First-principles data

The point defect N_{O} in Ba8In8O19 [Cm] (at (0.22, 0.11, 0.26) on the 4b Wyckoff position) was studied in r²SCAN with HSE06 band edges, where its zero-phonon transition energy for hole capture by the q = -1 defect equals 1.36 eV, its Franck–Condon relaxation energy on hole trapping by the -1 charge state equals 0.72 eV, its average vibrational quantum for hole capture by a center of charge -1 equals 40 meV, its lower limit of the Huang-Rhys parameter for hole capture at q = -1 equals 17.9, its classical nonradiative hole-trapping barrier (defect charge -1 before capture) equals 0.14 eV and its peak emission energy Eem for hole capture at charge -1 (if radiative) equals 0.64 eV.